r2SCAN+rVV10 predicts that the reaction [C6H5N]H* + Ru(EtCp)2 → [C6H5N]Ru(EtCp)* + EtCpH (Ru(EtCp)2 = bis(ethylcyclopentadienyl)ruthenium) at a full inhibitor layer of aniline (bound by aniline → C6H6N* + ½ H2; 2.6 per nm²) on bare (110) face of molybdenum (1.54 nm² cell) has a Bader charge of the reacting N atom at the transition state of -1.27 e, a Bader charge of the reacting H atom at the transition state of 0.22 e, a Bader charge of the reacting Ru atom at the transition state of 0.83 e and a Bader charge of the reacting C atom at the transition state of -0.09 e.
r2SCAN+rVV10 predicts that the reaction Mo(CO)6 → Mo(CO)5* + CO at a full inhibitor layer of trichloro(propyl)silane (bound by Si(nPr)Cl3 + H* → SiC3H7Cl2* + HCl; 2.6 per nm²) on non-crystalline Si3N4 with 4.3 surface NH2 and 4.3 surface NH per square nanometer (1.16 nm² cell) (remark: one patch of a glass that a learned potential made; the slab has a lower form) has a Bader charge of the reacting N atom at the transition state of -1.54 e, a Bader charge of the reacting Mo atom at the transition state of 1.44 e and a Bader charge of the reacting C atom at the transition state of 1.12 e.
r2SCAN+rVV10 predicts that the reaction [C5H7N2]* + Ru(tmm)(CO)3 → [C5H7N2]Ru(tmm)(CO)2* + CO (Ru(tmm)(CO)3 = tricarbonyl(trimethylenemethane)ruthenium) at a full inhibitor layer of 1,3-dimethylimidazol-2-ylidene (bound by IMe → C5H7N2* + ½ H2; 3.8 per nm²), less one molecule per cell, on bare (0001) face of ruthenium (1.57 nm² cell) has a Bader charge of the reacting N atom at the transition state of -1.30 e, a Bader charge of the reacting Ru atom at the transition state of 0.82 e and a Bader charge of the reacting C atom at the transition state of 0.40 e.
r2SCAN+rVV10 predicts that the reaction [C4H3N]H* + HfCl4 → [C4H3N]HfCl3* + HCl at a full inhibitor layer of pyrrole (bound by pyrrole → C4H4N* + ½ H2; 4.7 per nm²) on bare W(110) (1.48 nm² cell) has a Bader charge of the reacting N atom at the transition state of -1.18 e, a Bader charge of the reacting H atom at the transition state of 0.12 e, a Bader charge of the reacting Hf atom at the transition state of 2.41 e and a Bader charge of the reacting Cl atom at the transition state of -0.66 e.
r2SCAN+rVV10 predicts that the reaction N-H* + RuCpEt(CO)2 → N-Ru(C5H5)(CO)2* + C2H6 (RuCpEt(CO)2 = dicarbonyl(cyclopentadienyl)(ethyl)ruthenium) on AlN(0001) with a mixed 3:1 NH2:NH3 termination, one group on every top Al atom (1.00 nm² cell) (remark: the polar slab has an unscreened field) has a Bader charge of the reacting N atom at the transition state of -1.50 e, a Bader charge of the reacting H atom at the transition state of 0.30 e, a Bader charge of the reacting Ru atom at the transition state of 0.90 e and a Bader charge of the reacting C atom at the transition state of -0.35 e.
r2SCAN+rVV10 gives the reaction [C4H12NSi]* + Mo(CO)6 → [C4H12NSi]Mo(CO)5* + CO at a full inhibitor layer of bis(dimethylamino)dimethylsilane (bound by SiMe2(NMe2)2 + H* → SiC4H12N* + C2H7N; 1.8 per nm²), less one molecule per cell, on amorphous Al2O3 surface bearing 7.2 OH groups per nm² (1.11 nm² cell) (remark: one patch of a glass that a learned potential made; the slab has a lower form) a Bader charge of the reacting N atom at the transition state of -1.43 e, a Bader charge of the reacting Mo atom at the transition state of 1.46 e and a Bader charge of the reacting C atom at the transition state of 1.11 e.